compound, symmetry, functional, remark, spin-summed Fermi surface area [Å⁻²], average carrier speed at the Fermi level [×10⁵ m/s], density of states at the Fermi level [states/(eV atom)]
PtCoO2, No. 166, TASK, not checked against measurements, 13.7, 11.1, 0.0784
TaIr, Pmma, RPBE, not checked against measurements; the lattice has imaginary phonons at 295 K in one or more functionals, 33.7, 5.01, 0.762
Sn4Ni3, No. 12, DFT (PBEsol), not checked against measurements, 22.1, 6.83, 0.385